Crystal & Case & Method & Remark & Core-level Al 2p3/2 binding energy (from the vacuum level of the adsorbate-free surface, calibrated to one measured line) [eV] \\
\hline
a-Al$_{2}$O$_{3}$ functionalized with OH at 7.2 groups/nm² & surface Al atom (bonded to 4 O, and to N of the adsorbate; 1.0 Å below the adsorbate-free surface's top heavy atom) beside intact adsorbed Ta(NMe2)5, coverage 0.45 per nm² & HSE06 ΔSCF on r²SCAN+rVV10 geometries & its lab check passed, but had no case like this; one small patch, and a learned potential made the glass; the surface is metastable, as it has a lower form; partly dissociated, with a bond stretched by over 18%; its calibration, in a metal, may not carry over; at best metastable, as a reacted form is lower; a bond of the surface opens & 79.36 \\